Simulation summary

Crystal, Symmetry, Theory, Result
monoclinic Al₂Au₈Ga, C2/m, DFT (r2SCAN), mean atoms-in-molecules (AIM) charge on Au -0.59 e; mean atoms-in-molecules (AIM) charge on Ga 0.75 e; mean atoms-in-molecules (AIM) charge on Al 2.00 e
Ag2Mg2F7, Fd-3m, DFT (r2SCAN), mean atoms-in-molecules (AIM) charge on Ag 1.09 e; mean atoms-in-molecules (AIM) charge on Mg 1.79 e; mean atoms-in-molecules (AIM) charge on F -0.82 e
orthorhombic Pd₂Y, Cmcm, DFT (r2SCAN), mean atoms-in-molecules (AIM) charge on Y 1.69 e; mean atoms-in-molecules (AIM) charge on Pd -0.85 e
tetragonal AcBa₂F₈K, I-4m2, DFT (r2SCAN), mean atoms-in-molecules (AIM) charge on K 0.90 e; mean atoms-in-molecules (AIM) charge on Ba 1.72 e; mean atoms-in-molecules (AIM) charge on Ac 2.47 e; mean atoms-in-molecules (AIM) charge on F -0.85 e
triclinic C₂₀H₂₀F₄N₈O₁₀, P-1, r2SCAN+rVV10, mean atoms-in-molecules (AIM) charge on C 1.00 e; mean atoms-in-molecules (AIM) charge on H 0.28 e; mean atoms-in-molecules (AIM) charge on O -1.22 e; mean atoms-in-molecules (AIM) charge on N -1.34 e; mean atoms-in-molecules (AIM) charge on F -0.68 e
monoclinic magnesium arsenate, P2₁/c, DFT (r2SCAN), mean atoms-in-molecules (AIM) charge on Mg 1.77 e; mean atoms-in-molecules (AIM) charge on As 2.86 e; mean atoms-in-molecules (AIM) charge on O -1.38 e
CaPtGe2, Cmcm, DFT (r2SCAN), mean atoms-in-molecules (AIM) charge on Ca 1.44 e; mean atoms-in-molecules (AIM) charge on Pt -1.30 e; mean atoms-in-molecules (AIM) charge on Ge -0.07 e
cubic CoCrMnSi, F-43m, DFT (r2SCAN), mean atoms-in-molecules (AIM) charge on Cr 0.67 e; mean atoms-in-molecules (AIM) charge on Mn -0.10 e; mean atoms-in-molecules (AIM) charge on Co -0.38 e; mean atoms-in-molecules (AIM) charge on Si -0.19 e
monoclinic B₅CoLaO₁₀, P2₁/c, r2SCAN+U, mean atoms-in-molecules (AIM) charge on La 2.28 e; mean atoms-in-molecules (AIM) charge on Co 1.46 e; mean atoms-in-molecules (AIM) charge on B 2.43 e; mean atoms-in-molecules (AIM) charge on O -1.59 e
tetragonal CoGa₅Ta, P4/mmm, DFT (r2SCAN), mean atoms-in-molecules (AIM) charge on Ta 0.84 e; mean atoms-in-molecules (AIM) charge on Co -0.53 e; mean atoms-in-molecules (AIM) charge on Ga -0.06 e
hexagonal BCo₄Hf, P6/mmm, DFT (r2SCAN), mean atoms-in-molecules (AIM) charge on Hf 1.74 e; mean atoms-in-molecules (AIM) charge on Co -0.31 e; mean atoms-in-molecules (AIM) charge on B -0.48 e
Ni5ZnGa2, Cmmm, DFT (r2SCAN), mean atoms-in-molecules (AIM) charge on Ni -0.21 e; mean atoms-in-molecules (AIM) charge on Zn 0.23 e; mean atoms-in-molecules (AIM) charge on Ga 0.40 e
tetragonal Ir₄Sc₄Y₅, I4/m, DFT (r2SCAN), mean atoms-in-molecules (AIM) charge on Y 1.42 e; mean atoms-in-molecules (AIM) charge on Sc 1.25 e; mean atoms-in-molecules (AIM) charge on Ir -3.02 e
AgCu5F12, P-1, r2SCAN+U, mean atoms-in-molecules (AIM) charge on Ag 1.29 e; mean atoms-in-molecules (AIM) charge on Cu 1.45 e; mean atoms-in-molecules (AIM) charge on F -0.71 e
tetragonal Cr₂RuTa₃, P4/mmm, DFT (r2SCAN), mean atoms-in-molecules (AIM) charge on Ta 0.61 e; mean atoms-in-molecules (AIM) charge on Cr -0.28 e; mean atoms-in-molecules (AIM) charge on Ru -1.28 e
triclinic I₅IrTe₈, P-1, r2SCAN+rVV10, mean atoms-in-molecules (AIM) charge on Ir -0.37 e; mean atoms-in-molecules (AIM) charge on Te 0.25 e; mean atoms-in-molecules (AIM) charge on I -0.33 e
tetragonal CrGeHf, I4/mmm, DFT (r2SCAN), mean atoms-in-molecules (AIM) charge on Hf 1.38 e; mean atoms-in-molecules (AIM) charge on Cr 0.36 e; mean atoms-in-molecules (AIM) charge on Ge -1.74 e
monoclinic As₂CuF₈, C2/m, r2SCAN+U+rVV10, mean atoms-in-molecules (AIM) charge on Cu 1.45 e; mean atoms-in-molecules (AIM) charge on As 2.11 e; mean atoms-in-molecules (AIM) charge on F -0.71 e
tetragonal AsCo₂GeSr, I4mm, DFT (r2SCAN), mean atoms-in-molecules (AIM) charge on Sr 1.40 e; mean atoms-in-molecules (AIM) charge on Co -0.06 e; mean atoms-in-molecules (AIM) charge on Ge -0.48 e; mean atoms-in-molecules (AIM) charge on As -0.80 e
monoclinic C₁₀H₁₄CoN₈O₂, C2/m, r2SCAN+rVV10, mean atoms-in-molecules (AIM) charge on Co 1.47 e; mean atoms-in-molecules (AIM) charge on C 1.13 e; mean atoms-in-molecules (AIM) charge on O -1.24 e; mean atoms-in-molecules (AIM) charge on N -1.40 e; mean atoms-in-molecules (AIM) charge on H 0.07 e
tetragonal AuCoLa₂N, P4/mmm, DFT (r2SCAN), mean atoms-in-molecules (AIM) charge on La 1.54 e; mean atoms-in-molecules (AIM) charge on Co 0.04 e; mean atoms-in-molecules (AIM) charge on Au -1.50 e; mean atoms-in-molecules (AIM) charge on N -1.61 e
BaYbZn2Sn2, P-3m1, DFT (r2SCAN), mean atoms-in-molecules (AIM) charge on Ba 1.24 e; mean atoms-in-molecules (AIM) charge on Yb 1.33 e; mean atoms-in-molecules (AIM) charge on Zn -0.26 e; mean atoms-in-molecules (AIM) charge on Sn -1.03 e
monoclinic HO₄SeTl, P2₁/m, DFT (r2SCAN), mean atoms-in-molecules (AIM) charge on Tl 0.88 e; mean atoms-in-molecules (AIM) charge on H 0.65 e; mean atoms-in-molecules (AIM) charge on Se 2.94 e; mean atoms-in-molecules (AIM) charge on O -1.12 e
triclinic Ba₈Cu₈O₁₉, P1, DFT (r2SCAN), mean atoms-in-molecules (AIM) charge on Ba 1.58 e; mean atoms-in-molecules (AIM) charge on Cu 1.17 e; mean atoms-in-molecules (AIM) charge on O -1.15 e
orthorhombic RuScY₂, Imm2, DFT (r2SCAN), mean atoms-in-molecules (AIM) charge on Y 0.98 e; mean atoms-in-molecules (AIM) charge on Sc 0.89 e; mean atoms-in-molecules (AIM) charge on Ru -2.81 e
monoclinic Au₂Ba₂In, C2/c, DFT (r2SCAN), mean atoms-in-molecules (AIM) charge on Ba 1.21 e; mean atoms-in-molecules (AIM) charge on Au -1.05 e; mean atoms-in-molecules (AIM) charge on In -0.32 e
monoclinic Na₃Pa₂Te₆Tl, C2/m, r2SCAN+rVV10, mean atoms-in-molecules (AIM) charge on Na 0.86 e; mean atoms-in-molecules (AIM) charge on Tl 0.41 e; mean atoms-in-molecules (AIM) charge on Pa 1.90 e; mean atoms-in-molecules (AIM) charge on Te -1.13 e
orthorhombic S₃Sc₄Se, Cmmm, DFT (r2SCAN), mean atoms-in-molecules (AIM) charge on Sc 1.61 e; mean atoms-in-molecules (AIM) charge on Se -1.44 e; mean atoms-in-molecules (AIM) charge on S -1.67 e
monoclinic PtTe₅, P2/m, r2SCAN+rVV10, mean atoms-in-molecules (AIM) charge on Pt -0.44 e; mean atoms-in-molecules (AIM) charge on Te 0.09 e
monoclinic AgCu₂F₆, P2₁/c, r2SCAN+U, mean atoms-in-molecules (AIM) charge on Ag 1.29 e; mean atoms-in-molecules (AIM) charge on Cu 1.45 e; mean atoms-in-molecules (AIM) charge on F -0.70 e
monoclinic BiCaNaO₃, C2/c, DFT (r2SCAN), mean atoms-in-molecules (AIM) charge on Na 0.86 e; mean atoms-in-molecules (AIM) charge on Ca 1.55 e; mean atoms-in-molecules (AIM) charge on Bi 1.77 e; mean atoms-in-molecules (AIM) charge on O -1.39 e
orthorhombic Co₃Ga₄Pd, Pmmm, DFT (r2SCAN), mean atoms-in-molecules (AIM) charge on Co -0.27 e; mean atoms-in-molecules (AIM) charge on Pd -0.67 e; mean atoms-in-molecules (AIM) charge on Ga 0.37 e